Relaxed structures from a DFT study of Mg at the coincidence interface of Rh(111) with Ta-terminated WC-type TaN(0001)

They can include metastable forms and reference structures, such as a clean host or a free molecule. Learned potentials proposed many of the starting structures, and made any amorphous part.

A periodic cell (MgN39Rh95Ta52), relaxed in r2SCAN with the first 42 atoms held:
187
Lattice="10.7495 0 0 -5.3747 9.3093 0 -5.3747 3.1031 24.1894" pbc="T T T"
Rh 2.995 0.157 0.047
Rh 0.379 0.377 0.047
Rh -3.879 7.311 0.047
N 0.799 2.875 20.367
N 3.673 3.554 20.371
N -4.192 4.278 20.402
N -1.276 5.026 20.371
N 1.623 5.718 20.35
N -6.252 6.426 20.367
N -3.349 7.147 20.393
N -0.427 7.853 20.367
N 2.473 8.575 20.371
N -5.403 9.31 20.393
N -2.502 10.007 20.393
N 0.404 10.711 20.402
N -7.465 11.475 20.402
Ta 0.372 4.586 21.834
Ta 3.23 5.201 21.834
Ta 1.268 7.368 21.834
Ta -3.751 8.821 21.839
Ta 5.277 3.033 21.867
Ta -2.529 3.896 21.867
Ta -4.65 5.93 21.858
Ta -1.665 6.715 21.858
Ta -6.618 8.068 21.858
Ta -0.798 9.489 21.858
Ta -8.628 10.225 21.867
Ta -5.806 11.045 21.858
Ta -2.97 11.681 21.858
Rh 0.361 3.271 24.041
Rh 3.103 3.512 24.026
Rh -1.027 5.54 24.026
Rh 1.623 5.718 23.971
Rh -6.376 5.848 24.041
Rh 0.135 8.035 24.041
Rh -7.955 8.103 24.026
Rh -5.049 8.054 24.039
Rh -2.438 8.081 24.039
Rh -3.767 10.329 24.039
Rh -3.614 5.725 24.094
Rh -6.501 10.251 24.094
Rh -1.139 10.488 24.094
Rh 5.682 1.815 2.128
Rh 8.347 1.874 2.131
Rh 4.302 4.123 2.128
Rh -1.097 4.19 2.136
Rh 1.632 4.167 2.118
Rh 6.962 4.152 2.133
Rh 0.273 6.485 2.12
Rh 2.961 6.506 2.122
Rh 1.664 8.839 2.132
Rh 3.001 1.796 2.171
Rh 0.286 1.895 2.173
Rh -2.464 6.49 2.171
Rh 5.596 6.474 2.176
Rh -3.757 8.824 2.241
Rh -1.018 8.786 2.174
Rh 4.328 8.874 2.169
Rh 4.315 1.049 4.342
Rh -1.061 1.08 4.347
Rh 7.005 1.056 4.324
Rh -2.413 3.405 4.325
Rh 0.271 3.42 4.321
Rh 2.954 3.389 4.335
Rh 5.643 3.386 4.306
Rh -3.774 5.713 4.341
Rh -1.063 5.724 4.338
Rh 1.619 5.717 4.323
Rh 4.282 5.709 4.338
Rh 0.292 8.03 4.337
Rh 2.965 8.039 4.337
Rh 1.622 1.075 4.375
Rh -5.111 8.043 4.377
Rh -2.405 8.025 4.356
Rh -1.07 2.614 6.51
Rh 1.601 2.629 6.541
Rh 4.292 2.629 6.499
Rh 6.987 2.618 6.48
Rh 0.28 4.942 6.545
Rh 5.653 4.939 6.505
Rh -2.392 4.951 6.514
Rh 4.299 7.246 6.544
Rh -3.744 7.269 6.532
Rh -1.056 7.28 6.537
Rh -5.1 9.594 6.546
Rh -2.416 9.605 6.528
Rh 0.261 9.605 6.518
Rh 2.954 9.574 6.511
Rh 2.949 4.936 6.554
Rh 1.613 7.259 6.551
Rh 5.63 1.879 8.647
Rh 0.201 1.792 8.724
Rh 8.307 1.784 8.663
Rh -1.044 4.132 8.712
Rh 4.328 4.228 8.708
Rh 7.036 4.178 8.655
Rh -2.387 6.521 8.713
Rh 5.698 6.495 8.735
Rh -3.776 8.806 8.724
Rh 1.571 8.818 8.717
Rh 4.302 8.781 8.716
Rh -1.09 8.851 8.727
Mg 2.905 1.882 8.779
Rh 1.604 4.2 8.764
Rh 0.256 6.501 8.773
Rh 2.955 6.502 8.767
Rh -2.381 3.278 10.823
Rh 5.706 3.474 10.813
Rh 1.477 10.383 10.84
Rh 0.353 3.301 11.014
Rh -1.005 5.565 11.031
Rh -3.618 5.682 10.962
Rh 4.338 5.826 11.021
Rh -5.071 8.015 11.022
Rh 0.154 8.022 11.037
Rh -2.42 8.099 11.005
Rh 2.795 8.062 11.027
Rh -6.554 10.26 10.975
Rh -3.827 10.327 11.047
Rh -1.153 10.518 10.997
Rh 3.061 3.553 11.062
Rh 1.614 5.725 11.12
Ta -0.431 1.732 13.206
Ta 2.414 2.363 13.212
Ta 5.289 3.04 13.2
Ta -2.528 3.894 13.197
Ta 0.368 4.584 13.241
Ta 3.233 5.201 13.247
Ta -4.641 5.931 13.206
Ta -1.667 6.717 13.205
Ta 1.274 7.376 13.247
Ta 4.131 8.071 13.209
Ta -3.752 8.816 13.213
Ta -0.788 9.495 13.207
Ta 2.118 10.235 13.202
N -2.085 2.165 14.669
N 0.804 2.873 14.7
N 3.679 3.554 14.698
N -4.188 4.285 14.669
N -1.274 5.026 14.696
N 1.625 5.719 14.722
N 4.501 6.429 14.701
N -3.346 7.149 14.669
N -0.428 7.857 14.7
N 2.474 8.579 14.701
N -5.4 9.31 14.667
N -2.499 10.006 14.669
N 0.404 10.712 14.67
Ta 2.455 2.371 16.096
Ta 5.346 3.085 16.091
Ta -2.516 3.815 16.09
Ta 0.381 4.529 16.106
Ta 3.277 5.236 16.108
Ta -4.585 5.955 16.094
Ta -1.688 6.675 16.095
Ta 1.216 7.392 16.108
Ta -6.64 8.111 16.096
Ta -3.749 8.822 16.089
Ta -0.849 9.533 16.095
Ta 2.047 10.259 16.092
Ta -5.815 10.979 16.093
N 0.798 2.853 17.534
N 3.696 3.559 17.534
N -4.169 4.283 17.534
N -1.281 5.006 17.534
N 1.624 5.719 17.536
N -6.23 6.435 17.534
N -3.343 7.15 17.532
N -0.444 7.867 17.534
N 2.46 8.592 17.535
N -5.401 9.305 17.532
N -2.506 10.01 17.532
N 0.391 10.729 17.535
N -7.471 11.455 17.534
Ta 5.345 3.083 18.978
Ta -2.518 3.814 18.977
Ta 0.379 4.529 18.964
Ta 3.276 5.235 18.964
Ta -4.586 5.954 18.973
Ta -1.69 6.675 18.97
Ta 1.216 7.391 18.964
Ta -6.641 8.11 18.971
Ta -3.751 8.821 18.972
Ta -0.849 9.532 18.973
Ta -8.703 10.258 18.978
Ta -5.816 10.979 18.972
Ta -2.922 11.68 18.971

A periodic cell (MgN39Rh95Ta52), relaxed in r2SCAN with the first 42 atoms held:
187
Lattice="10.7495 0 0 -5.3747 9.3093 0 -5.3747 3.1031 24.1894" pbc="T T T"
Rh 2.995 0.157 0.047
Rh 0.379 0.377 0.047
Rh -3.879 7.311 0.047
N 0.799 2.875 20.367
N 3.673 3.554 20.371
N -4.192 4.278 20.402
N -1.276 5.026 20.371
N 1.623 5.718 20.35
N -6.252 6.426 20.367
N -3.349 7.147 20.393
N -0.427 7.853 20.367
N 2.473 8.575 20.371
N -5.403 9.31 20.393
N -2.502 10.007 20.393
N 0.404 10.711 20.402
N -7.465 11.475 20.402
Ta 0.372 4.586 21.834
Ta 3.23 5.201 21.834
Ta 1.268 7.368 21.834
Ta -3.751 8.821 21.839
Ta 5.277 3.033 21.867
Ta -2.529 3.896 21.867
Ta -4.65 5.93 21.858
Ta -1.665 6.715 21.858
Ta -6.618 8.068 21.858
Ta -0.798 9.489 21.858
Ta -8.628 10.225 21.867
Ta -5.806 11.045 21.858
Ta -2.97 11.681 21.858
Rh 0.361 3.271 24.041
Rh 3.103 3.512 24.026
Rh -1.027 5.54 24.026
Rh 1.623 5.718 23.971
Rh -6.376 5.848 24.041
Rh 0.135 8.035 24.041
Rh -7.955 8.103 24.026
Rh -5.049 8.054 24.039
Rh -2.438 8.081 24.039
Rh -3.767 10.329 24.039
Rh -3.614 5.725 24.094
Rh -6.501 10.251 24.094
Rh -1.139 10.488 24.094
Rh 5.686 1.823 2.129
Rh 8.351 1.881 2.133
Rh 4.31 4.128 2.132
Rh -1.096 4.202 2.133
Rh 1.641 4.172 2.119
Rh 6.965 4.16 2.132
Rh 0.278 6.491 2.118
Rh 2.967 6.509 2.121
Rh 1.669 8.844 2.128
Rh 3.008 1.802 2.165
Rh 0.296 1.898 2.178
Rh -2.462 6.492 2.167
Rh 5.603 6.478 2.178
Rh -3.748 8.825 2.241
Rh -1.014 8.792 2.179
Rh 4.335 8.877 2.167
Rh -1.052 1.089 4.344
Rh 4.327 1.058 4.344
Rh 7.024 1.072 4.305
Rh -2.403 3.416 4.322
Rh 0.29 3.424 4.334
Rh 2.965 3.398 4.338
Rh 5.645 3.391 4.327
Rh -3.764 5.726 4.348
Rh -1.056 5.726 4.321
Rh 1.628 5.728 4.322
Rh 4.293 5.719 4.337
Rh 0.303 8.04 4.334
Rh 2.975 8.048 4.335
Rh 1.622 1.091 4.358
Rh -2.392 8.048 4.373
Rh -5.099 8.052 4.376
Rh -1.06 2.622 6.514
Rh 1.612 2.635 6.539
Rh 4.297 2.632 6.521
Rh 7.004 2.621 6.479
Rh -2.377 4.961 6.504
Rh 0.291 4.958 6.538
Rh 2.961 4.958 6.549
Rh 5.664 4.953 6.516
Rh -3.725 7.284 6.546
Rh -1.035 7.285 6.528
Rh 4.312 7.26 6.543
Rh -5.091 9.602 6.533
Rh -2.401 9.619 6.537
Rh 0.289 9.614 6.503
Rh 2.965 9.591 6.504
Rh 1.622 7.278 6.55
Rh 0.266 1.806 8.732
Rh 8.326 1.801 8.654
Rh 2.931 1.895 8.722
Rh 5.632 1.927 8.657
Rh -3.689 4.196 8.66
Rh -1.029 4.155 8.704
Rh 4.324 4.219 8.717
Rh -5.031 6.509 8.74
Rh -2.371 6.506 8.703
Rh -3.762 8.831 8.72
Rh 1.625 8.822 8.705
Rh 4.324 8.798 8.716
Rh 1.631 4.179 8.768
Rh 0.297 6.482 8.758
Rh 2.974 6.518 8.768
Mg -1.057 8.881 8.784
Rh -2.361 3.309 10.814
Rh 5.736 3.523 10.84
Rh 1.501 10.409 10.815
Rh 0.347 3.335 11.014
Rh 3.059 3.552 11.04
Rh -0.991 5.618 11.009
Rh -3.601 5.721 10.97
Rh 4.342 5.848 11.025
Rh -5.055 8.043 11.022
Rh 0.187 8.054 11.04
Rh 2.81 8.079 11.034
Rh -6.539 10.284 10.959
Rh -3.782 10.377 11.012
Rh -1.105 10.586 11.019
Rh 1.627 5.741 11.122
Rh -2.402 8.126 11.057
Ta -0.437 1.729 13.202
Ta 2.401 2.37 13.211
Ta 5.279 3.033 13.205
Ta -2.538 3.88 13.196
Ta 0.365 4.582 13.242
Ta 3.232 5.199 13.247
Ta -4.647 5.922 13.207
Ta -1.672 6.697 13.214
Ta 1.268 7.369 13.246
Ta 4.129 8.068 13.21
Ta -3.759 8.816 13.21
Ta -0.808 9.482 13.211
Ta 2.114 10.224 13.193
N -2.091 2.158 14.665
N 0.797 2.872 14.699
N 3.673 3.553 14.7
N -4.194 4.278 14.67
N -1.279 5.019 14.698
N 1.621 5.718 14.722
N 4.497 6.426 14.702
N -3.354 7.144 14.669
N -0.434 7.848 14.703
N 2.469 8.573 14.698
N -5.405 9.308 14.668
N -2.505 10.004 14.667
N 0.394 10.705 14.666
Ta 2.45 2.369 16.096
Ta 5.341 3.081 16.092
Ta -2.521 3.81 16.09
Ta 0.377 4.526 16.107
Ta 3.274 5.234 16.109
Ta -4.589 5.951 16.095
Ta -1.693 6.671 16.097
Ta 1.213 7.388 16.108
Ta -6.644 8.108 16.097
Ta -3.754 8.819 16.089
Ta -0.853 9.529 16.095
Ta 2.042 10.255 16.089
Ta -5.82 10.976 16.093
N 0.795 2.851 17.534
N 3.692 3.557 17.535
N -4.172 4.28 17.534
N -1.284 5.003 17.534
N 1.621 5.717 17.536
N -6.233 6.434 17.535
N -3.346 7.148 17.532
N -0.447 7.865 17.534
N 2.457 8.59 17.534
N -5.404 9.303 17.532
N -2.509 10.008 17.532
N 0.388 10.726 17.534
N -7.474 11.452 17.533
Ta 5.343 3.082 18.978
Ta -2.52 3.813 18.978
Ta 0.378 4.528 18.964
Ta 3.275 5.234 18.965
Ta -4.588 5.953 18.973
Ta -1.692 6.673 18.971
Ta 1.215 7.39 18.965
Ta -6.642 8.109 18.971
Ta -3.752 8.82 18.972
Ta -0.851 9.531 18.973
Ta -8.705 10.257 18.977
Ta -5.818 10.978 18.972
Ta -2.924 11.679 18.971

A periodic cell (MgN39Rh95Ta52), relaxed in r2SCAN with the first 42 atoms held:
187
Lattice="10.7495 0 0 -5.3747 9.3093 0 -5.3747 3.1031 24.1894" pbc="T T T"
Rh 2.995 0.157 0.047
Rh 0.379 0.377 0.047
Rh -3.879 7.311 0.047
N 0.799 2.875 20.367
N 3.673 3.554 20.371
N -4.192 4.278 20.402
N -1.276 5.026 20.371
N 1.623 5.718 20.35
N -6.252 6.426 20.367
N -3.349 7.147 20.393
N -0.427 7.853 20.367
N 2.473 8.575 20.371
N -5.403 9.31 20.393
N -2.502 10.007 20.393
N 0.404 10.711 20.402
N -7.465 11.475 20.402
Ta 0.372 4.586 21.834
Ta 3.23 5.201 21.834
Ta 1.268 7.368 21.834
Ta -3.751 8.821 21.839
Ta 5.277 3.033 21.867
Ta -2.529 3.896 21.867
Ta -4.65 5.93 21.858
Ta -1.665 6.715 21.858
Ta -6.618 8.068 21.858
Ta -0.798 9.489 21.858
Ta -8.628 10.225 21.867
Ta -5.806 11.045 21.858
Ta -2.97 11.681 21.858
Rh 0.361 3.271 24.041
Rh 3.103 3.512 24.026
Rh -1.027 5.54 24.026
Rh 1.623 5.718 23.971
Rh -6.376 5.848 24.041
Rh 0.135 8.035 24.041
Rh -7.955 8.103 24.026
Rh -5.049 8.054 24.039
Rh -2.438 8.081 24.039
Rh -3.767 10.329 24.039
Rh -3.614 5.725 24.094
Rh -6.501 10.251 24.094
Rh -1.139 10.488 24.094
Rh 5.679 1.812 2.131
Rh 8.341 1.873 2.13
Rh 4.302 4.117 2.131
Rh 6.96 4.148 2.131
Rh -1.105 4.189 2.129
Rh 1.632 4.16 2.117
Rh 0.269 6.48 2.122
Rh 2.959 6.5 2.119
Rh 1.66 8.836 2.127
Rh 3 1.792 2.166
Rh 0.281 1.895 2.178
Rh -2.468 6.479 2.165
Rh 5.597 6.466 2.174
Rh -3.751 8.814 2.243
Rh -1.021 8.781 2.173
Rh 4.324 8.867 2.171
Rh 4.315 1.041 4.343
Rh 7.002 1.049 4.323
Rh -1.066 1.075 4.343
Rh -2.416 3.402 4.325
Rh 0.277 3.402 4.323
Rh 2.952 3.385 4.337
Rh 5.634 3.375 4.322
Rh -3.776 5.708 4.345
Rh -1.066 5.72 4.335
Rh 1.615 5.711 4.319
Rh 4.279 5.702 4.334
Rh 0.291 8.022 4.332
Rh 2.969 8.038 4.321
Rh 1.617 1.068 4.37
Rh -5.115 8.035 4.371
Rh -2.415 8.034 4.359
Rh -1.074 2.603 6.506
Rh 1.589 2.62 6.535
Rh 4.28 2.619 6.509
Rh 6.989 2.605 6.485
Rh -2.385 4.946 6.519
Rh 0.276 4.938 6.54
Rh 5.647 4.934 6.51
Rh 4.29 7.242 6.533
Rh -3.751 7.261 6.53
Rh -1.055 7.269 6.534
Rh 1.612 7.255 6.534
Rh -5.117 9.58 6.538
Rh -2.425 9.594 6.53
Rh 0.265 9.58 6.518
Rh 2.951 9.56 6.505
Rh 2.935 4.943 6.553
Rh 0.24 1.789 8.731
Rh 2.919 1.841 8.713
Rh 8.314 1.774 8.662
Rh 5.604 1.865 8.656
Rh -1.068 4.102 8.713
Rh 4.305 4.191 8.706
Rh 7.039 4.169 8.657
Rh -2.418 6.504 8.705
Rh 5.686 6.482 8.731
Rh -3.765 8.809 8.716
Rh 1.581 8.824 8.705
Rh 4.291 8.767 8.711
Rh -1.116 8.877 8.734
Rh 1.626 4.123 8.762
Mg 0.269 6.475 8.835
Rh 2.982 6.482 8.759
Rh -2.393 3.258 10.832
Rh 5.706 3.464 10.809
Rh 1.478 10.373 10.836
Rh 0.332 3.306 11.018
Rh 3.046 3.51 11.028
Rh -3.625 5.666 10.968
Rh 4.331 5.804 11.023
Rh -5.074 8.005 11.007
Rh 2.775 8.041 11.025
Rh -2.419 8.063 11.001
Rh -6.554 10.244 10.967
Rh -3.806 10.343 11.01
Rh -1.13 10.499 10.965
Rh -1.041 5.52 11.093
Rh 1.629 5.695 11.139
Rh 0.137 8.044 11.069
Ta -0.434 1.733 13.202
Ta 2.411 2.364 13.208
Ta 5.291 3.039 13.196
Ta -2.522 3.902 13.201
Ta 3.235 5.194 13.248
Ta -4.644 5.935 13.206
Ta -1.662 6.735 13.219
Ta -6.618 8.074 13.202
Ta -3.751 8.822 13.202
Ta -0.794 9.501 13.213
Ta 2.124 10.236 13.201
Ta 0.368 4.584 13.253
Ta 1.274 7.367 13.251
N -2.083 2.168 14.669
N 0.803 2.872 14.701
N 3.678 3.554 14.698
N -4.187 4.287 14.667
N -1.273 5.029 14.702
N 1.625 5.719 14.728
N 4.5 6.429 14.699
N -3.348 7.151 14.669
N -0.424 7.857 14.707
N 2.475 8.581 14.699
N -5.4 9.31 14.662
N -2.5 10.007 14.667
N 0.404 10.714 14.669
Ta 2.455 2.371 16.096
Ta 5.347 3.086 16.09
Ta -2.516 3.816 16.092
Ta 0.381 4.529 16.111
Ta 3.278 5.236 16.109
Ta -4.585 5.956 16.093
Ta -1.688 6.677 16.1
Ta 1.218 7.393 16.111
Ta -6.64 8.112 16.094
Ta -3.75 8.823 16.086
Ta -0.848 9.534 16.096
Ta 2.048 10.26 16.091
Ta -5.815 10.979 16.092
N 0.799 2.853 17.534
N 3.696 3.559 17.535
N -4.169 4.284 17.534
N -1.281 5.006 17.536
N 1.625 5.719 17.538
N -6.23 6.436 17.534
N -3.343 7.152 17.532
N -0.443 7.868 17.536
N 2.461 8.593 17.535
N -5.401 9.306 17.531
N -2.506 10.011 17.532
N 0.391 10.729 17.535
N -7.471 11.456 17.534
Ta 5.345 3.084 18.978
Ta -2.518 3.814 18.978
Ta 0.379 4.529 18.965
Ta 3.276 5.235 18.965
Ta -4.586 5.954 18.973
Ta -1.69 6.675 18.972
Ta 1.217 7.391 18.965
Ta -6.641 8.111 18.97
Ta -3.751 8.822 18.971
Ta -0.849 9.532 18.974
Ta -8.703 10.258 18.978
Ta -5.816 10.979 18.972
Ta -2.922 11.68 18.971

A periodic cell (MgN39Rh95Ta52), relaxed in r2SCAN with the first 42 atoms held:
187
Lattice="10.7495 0 0 -5.3747 9.3093 0 -5.3747 3.1031 24.1894" pbc="T T T"
Rh 2.995 0.157 0.047
Rh 0.379 0.377 0.047
Rh -3.879 7.311 0.047
N 0.799 2.875 20.367
N 3.673 3.554 20.371
N -4.192 4.278 20.402
N -1.276 5.026 20.371
N 1.623 5.718 20.35
N -6.252 6.426 20.367
N -3.349 7.147 20.393
N -0.427 7.853 20.367
N 2.473 8.575 20.371
N -5.403 9.31 20.393
N -2.502 10.007 20.393
N 0.404 10.711 20.402
N -7.465 11.475 20.402
Ta 0.372 4.586 21.834
Ta 3.23 5.201 21.834
Ta 1.268 7.368 21.834
Ta -3.751 8.821 21.839
Ta 5.277 3.033 21.867
Ta -2.529 3.896 21.867
Ta -4.65 5.93 21.858
Ta -1.665 6.715 21.858
Ta -6.618 8.068 21.858
Ta -0.798 9.489 21.858
Ta -8.628 10.225 21.867
Ta -5.806 11.045 21.858
Ta -2.97 11.681 21.858
Rh 0.361 3.271 24.041
Rh 3.103 3.512 24.026
Rh -1.027 5.54 24.026
Rh 1.623 5.718 23.971
Rh -6.376 5.848 24.041
Rh 0.135 8.035 24.041
Rh -7.955 8.103 24.026
Rh -5.049 8.054 24.039
Rh -2.438 8.081 24.039
Rh -3.767 10.329 24.039
Rh -3.614 5.725 24.094
Rh -6.501 10.251 24.094
Rh -1.139 10.488 24.094
Rh 5.687 1.828 2.136
Rh 8.352 1.886 2.128
Rh 4.311 4.135 2.13
Rh -1.098 4.203 2.133
Rh 1.644 4.173 2.124
Rh 6.965 4.165 2.13
Rh 0.277 6.499 2.125
Rh 2.968 6.516 2.121
Rh 1.67 8.851 2.129
Rh 3.008 1.805 2.166
Rh 0.293 1.904 2.176
Rh -2.463 6.498 2.17
Rh 5.603 6.484 2.179
Rh -3.748 8.833 2.244
Rh -1.016 8.799 2.176
Rh 4.334 8.884 2.168
Rh -1.054 1.098 4.345
Rh 4.328 1.068 4.347
Rh 7.015 1.076 4.322
Rh -2.396 3.429 4.305
Rh 0.29 3.431 4.335
Rh 2.955 3.413 4.322
Rh 5.645 3.397 4.325
Rh -3.767 5.732 4.348
Rh -1.054 5.742 4.335
Rh 1.629 5.736 4.324
Rh 4.293 5.725 4.34
Rh 0.303 8.039 4.32
Rh 2.975 8.058 4.336
Rh 1.632 1.091 4.376
Rh -5.103 8.06 4.376
Rh -2.395 8.057 4.378
Rh -1.065 2.639 6.506
Rh 7.011 2.642 6.476
Rh 1.616 2.653 6.54
Rh 4.297 2.654 6.513
Rh -2.379 4.969 6.503
Rh 0.299 4.972 6.547
Rh 5.661 4.952 6.524
Rh -3.736 7.287 6.54
Rh -1.032 7.303 6.534
Rh 1.627 7.288 6.545
Rh 4.308 7.267 6.546
Rh -5.099 9.611 6.539
Rh -2.394 9.636 6.548
Rh 0.291 9.617 6.503
Rh 2.959 9.603 6.515
Rh 2.965 4.964 6.55
Rh 8.36 1.819 8.649
Rh 0.257 1.823 8.735
Rh 2.898 1.872 8.715
Mg 5.62 1.918 8.673
Rh -3.679 4.241 8.661
Rh -1.031 4.165 8.696
Rh 4.309 4.255 8.728
Rh -5.04 6.521 8.74
Rh -2.36 6.548 8.71
Rh -3.744 8.848 8.724
Rh 1.609 8.828 8.716
Rh 4.314 8.812 8.72
Rh -1.089 8.877 8.731
Rh 1.638 4.186 8.769
Rh 0.28 6.528 8.761
Rh 2.966 6.533 8.771
Rh -2.374 3.339 10.797
Rh 1.486 10.486 10.845
Rh 5.735 3.59 10.878
Rh 0.34 3.346 11.01
Rh 3.067 3.552 11.035
Rh -0.984 5.625 11.013
Rh -3.591 5.758 10.963
Rh 4.327 5.889 11.039
Rh -5.058 8.065 11.008
Rh -2.393 8.134 11.026
Rh 0.193 8.097 11.007
Rh 2.804 8.118 11.047
Rh -6.545 10.31 10.966
Rh -3.793 10.389 11.022
Rh -1.11 10.553 10.991
Rh 1.632 5.755 11.116
Ta -0.432 1.722 13.206
Ta 2.408 2.365 13.209
Ta 5.285 3.004 13.209
Ta -2.538 3.866 13.19
Ta 0.366 4.58 13.24
Ta 3.23 5.188 13.246
Ta -4.654 5.905 13.202
Ta -1.685 6.695 13.207
Ta 1.262 7.366 13.243
Ta 4.136 8.053 13.211
Ta -3.757 8.811 13.209
Ta -0.816 9.478 13.211
Ta 2.117 10.198 13.195
N -2.091 2.144 14.663
N 0.799 2.867 14.698
N 3.677 3.543 14.701
N -4.195 4.265 14.666
N -1.281 5.013 14.693
N 1.621 5.711 14.72
N 4.498 6.417 14.702
N -3.355 7.136 14.666
N -0.433 7.845 14.698
N 2.47 8.565 14.699
N -5.404 9.3 14.669
N -2.509 9.998 14.668
N 0.397 10.692 14.671
Ta 2.45 2.363 16.096
Ta 5.343 3.074 16.093
Ta -2.52 3.803 16.087
Ta 0.377 4.521 16.105
Ta 3.274 5.227 16.108
Ta -4.589 5.944 16.092
Ta -1.694 6.665 16.094
Ta 1.213 7.382 16.107
Ta -6.643 8.101 16.097
Ta -3.754 8.813 16.088
Ta -0.853 9.522 16.095
Ta 2.043 10.247 16.091
Ta -5.819 10.97 16.092
N 0.795 2.848 17.533
N 3.693 3.553 17.535
N -4.171 4.276 17.533
N -1.284 4.999 17.532
N 1.621 5.712 17.535
N -6.232 6.429 17.534
N -3.346 7.144 17.531
N -0.447 7.86 17.533
N 2.457 8.585 17.535
N -5.404 9.299 17.532
N -2.509 10.004 17.532
N 0.388 10.721 17.534
N -7.474 11.448 17.533
Ta 5.343 3.08 18.978
Ta -2.519 3.811 18.977
Ta 0.378 4.526 18.964
Ta 3.275 5.232 18.964
Ta -4.588 5.95 18.972
Ta -1.692 6.671 18.97
Ta 1.215 7.387 18.964
Ta -6.642 8.107 18.971
Ta -3.752 8.818 18.971
Ta -0.851 9.528 18.973
Ta -8.705 10.254 18.978
Ta -5.818 10.976 18.972
Ta -2.923 11.677 18.971
